PET-OMat-S (machine-learned potential) run on ScGa2Al3N6 in P3m1, No. 156 finished: V/N = 11.7 Å³/atom
PET-OMAD-S (machine-learned potential) run on In2Ga3AlP6 in Cm, No. 8, +1.5% uniaxial strain along [010] finished: V/N = 22.0 Å³/atom